Simulation summary

crystal & symmetry & system & functional & remark & result \\
\hline
SiFI_ads → SiI_ads + F_ads on silicon-terminated NiSi$_{2}$(111) & - & - & r2SCAN+rVV10//rev-vdW-DF2 & not checked against measurements & reaction energy (each species adsorbed separately) -0.41 eV \\
Si(100)-(2×1), with one NH2 and one H on each dimer, and every NH2 on the same side of the row & - & C atom (in CO; bonded to O, and to N and Si of the surface) of reacted CO (turned into CH2NO (with NH2 from the slab, on Si)), coverage 0.85 per nm² & r2SCAN ΔSCF on r2SCAN+rVV10 geometries & other products may be lower; less sure, as electrons probably drifted into a level that the hole pulls down & core-level C 1s binding energy (from the vacuum level of the adsorbate-free surface, calibrated to one measured line) 291.01 eV \\
breaking of the Ge-O bond in a cluster model of GeO$_{2}$, Ge(OH)F$_{2}$-OGe(OH)$_{3}$, on reaction with OH⁻ in the aqueous phase & - & plus 3 explicit H2O, etchant conc. 1 M, proceeding associatively & PBE0-D3(BJ)/SMD//B3LYP-D4 & this method missed its lab check & Gibbs energy of the reactant complex relative to the separated reactants (25 °C) -44.1 kJ/mol; Gibbs energy of the first intermediate relative to the separated reactants (adduct, 25 °C) -14.4 kJ/mol; Gibbs energy of the second intermediate relative to the separated reactants (adduct, 25 °C) -31.1 kJ/mol; Gibbs energy of the third intermediate relative to the separated reactants (adduct, 25 °C) -97.7 kJ/mol; Gibbs energy of the fourth transition state relative to the separated reactants (Ge-O forms, 25 °C) -55.3 kJ/mol; Gibbs energy of the fourth intermediate relative to the separated reactants (adduct, 25 °C) -67.6 kJ/mol \\
solid In(C4H10NO)(Me)2 (C4H10NO has SMILES CNCCC[O-]) & - & molecular crystal, space group P21, 2 formula units per primitive cell, hypothetical packing copied from the Ga analogue & rev-vdW-DF2 & this method missed its lab check on differences between like compounds; probably too high, as the crystal has no thermal expansion or disorder; the real compound may be bridged, and far less volatile; a very soft mode may overstate the entropy and pressure & sublimation entropy at 298 K and 1 bar 224 J/(mol K) \\
AlH(CH$_{3}$)Cl on the mixed aluminum/rhodium-terminated RhAl (110) surface & - & - & RPBE//rev-vdW-DF2 & the same calculation in rev-vdW-DF2 missed its lab check & adsorption energy (negative if bound) -1.88 eV; formation energy (against Al(s), CH4(g), HCl(g) and H2(g)) -1.88 eV \\
reaction 6 Al(N(CH3)2)3(g) + 1/2 [ScBr3]2(g) → Al3Sc(s) + 3 AlBr(g) + 18 CH3NCH2(g) + 9 H2(g) & - & - & rev-vdW-DF2 & this method missed its lab check, putting depositions too far uphill & electronic reaction energy 30.64 eV; reaction free energy with each gas at 1 bar (200 °C) 10.44 eV; reaction free energy with each gas at 1 bar (300 °C) 6.92 eV; reaction free energy with each gas at 1 bar (400 °C) 3.39 eV \\
reaction Ti(cyclo[CCHCHCHCH])* → Ti* + cyclo[CCHCHCHCH]* on Si-terminated C54-TiSi2(111) & - & - & harmonic transition-state theory on r2SCAN+rVV10//rev-vdW-DF2 & the same calculation in rev-vdW-DF2 missed its lab check on barriers; the surface itself rearranges & log10 of the backward rate constant in s⁻¹ (300 °C, per site at unit coverages) 6.1 \\
Si–F bond cleavage in SiF$_{3}$-F by H$_{3}$PO$_{4}$ in aqueous solution & - & plus 3 explicit H2O, etchant conc. 1 M, proceeding associatively & LC-ωPBE-D3(BJ)/SMD//B3LYP-D4 & this method missed its lab check & Gibbs energy of the product complex relative to the separated reactants (25 °C) 10.3 kJ/mol \\
substitutional lanthanum at the Hf site in the 180° polarization domain wall lying on (010) in Pca2_1 Hf$_{0.5}$Zr$_{0.5}$O$_{2}$ & - & with the tetragonal pattern kept and the polar layers in register, cations ordered in planes that alternate along c, at -2% biaxial strain across the polar axis, charge -1, defect at (0, 0, 0) of the non-polar parent's cell, one defect per 53 Å² of wall & r2SCAN+rVV10 & not checked against measurements; the periodic cell distorts the wall's potential step; uncorrected for its images' field, which can attract the wall & size of its energy difference between the two domains 0.021 eV \\
gas-phase oxygen atom transfer (OAT) reaction of MoO$_{2}$I$_{2}$ with CO forming MoOI$_{2}$ and CO$_{2}$ & - & - & transition-state theory with Eckart tunneling on PBE0-D3(BJ)//ωB97X-D3(BJ) & the same calculation in ωB97M-V missed its lab check on rates; needs a change of spin, so may be far slower & log10 of the rate constant in cm³ molecule⁻¹ s⁻¹ (100 °C, singlet path, high-pressure limit) -27.2; log10 of the rate constant in cm³ molecule⁻¹ s⁻¹ (200 °C, singlet path, high-pressure limit) -24.3; log10 of the rate constant in cm³ molecule⁻¹ s⁻¹ (300 °C, singlet path, high-pressure limit) -22.5; log10 of the rate constant in cm³ molecule⁻¹ s⁻¹ (400 °C, singlet path, high-pressure limit) -21.1 \\
a-Si$_{3}$N$_{4}$ with an areal density of 4.3 per nm² for NH$_{2}$ and 4.3 per nm² for NH & - & reaction N-H* + RuCp2 → N-Ru(C5H5)* + CpH (RuCp2 = bis(cyclopentadienyl)ruthenium) at a full inhibitor layer of acetylacetone (enol) (bound by Hacac + NH2* → C5H7O2* + NH3; 3.4 per nm²), less one molecule per cell,, at a gas pressure of 10 Pa, in a 1.16 nm² simulation cell & transition-state theory on optB88-vdW//r2SCAN+rVV10 & not checked against measurements; its edge-sharing tetrahedra may be unusually reactive; one patch of a glass that a learned potential made; the slab has a lower form; with estimated vibrations & Arrhenius activation energy of the reaction from the adsorbed state (250 °C) 3.32 eV; log10 of the rate constant of the reaction from the adsorbed state in s⁻¹ (250 °C) -20.2; log10 of the reverse rate constant in s⁻¹ (250 °C) 9.0; log10 of the reaction probability per collision (250 °C) -28.9 \\
HfF$_{4}$ in amorphous form & - & reaction Hf* + 4 F* + 3 H2(g) → Hf vacancy + HfH3F(g) + 3 HF(g) at a top Hf atom (originally bonded to 6 F), 1.39 nm² surface cell & ωB97M-V//r2SCAN+rVV10 & r2SCAN+rVV10 missed its lab check on which materials etch; one site of one small amorphous model & overall reaction energy per atom removed 9.59 eV \\
Ir at an Ni site in a-Ni$_{50}$Ta$_{50}$ & - & sample mean, one value per site & RPBE on r2SCAN geometries & not checked against measurements; a learned potential made the glass; only 2 sites gave a value & substitution energy (against bulk Ir and bulk Ni) -0.54 eV \\
gas-phase reaction MoCpMe(CO)3 → MoCpMe(CO)2 + CO & - & - & ωB97M-V//PBE0-D3(BJ) & this method missed its lab check & bond dissociation enthalpy at 298 K 144.1 kJ/mol; Gibbs energy of reaction at 298 K and 1 bar 96 kJ/mol; Gibbs energy of reaction at 500 K and 1 bar 63 kJ/mol; Gibbs energy of reaction at 700 K and 1 bar 30 kJ/mol \\
diamond (carbon) & - & substitutional rhodium atom, minimum-energy configuration at every charge state & DD-r2SCAN & - & relaxation volume (charge 0) 12.1 Å³; slope of the formation energy with tensile biaxial strain in the (001) plane (charge 0) -633 meV/%; slope of the formation energy with tensile strain under uniaxial stress along [110] (charge 0, minimum over orientations) -356 meV/%; slope of the formation energy with tensile strain under uniaxial stress along [110] (charge 0, maximum over orientations) -270 meV/% \\
wurtzite aluminum nitride & P6$_{3}$mc, no. 186 & tin substitutional on aluminum, minimum-energy configuration at every charge state & r²SCAN & not checked against measurements & transition level above valence band (+1/-1) 3.92 eV; pressure coefficient of the transition level's height above the valence band (+1/-1) 20 meV/GPa; pressure coefficient of the transition level's depth below the conduction band (+1/-1) 22 meV/GPa \\